Calculated properties

1. Cd2SSe in Cccm: DFT-PBEsol (remark: doubtful: it relaxed to a cell whose proportions differ from the given one's by over 8%) ΔE relative to the I41/amd configuration -0.125 meV/atom